With HSE06, we obtain for the Ba–F complex (Ba_{Hf}–F_{O}) in monoclinic HfO2 (remark: the host may rearrange around Ba_Hf–F_O(+1)) a metastable (+1/0) level relative to the valence band maximum of 1.43 eV and a metastable (+1/0) level's depth below the conduction band minimum of 4.26 eV.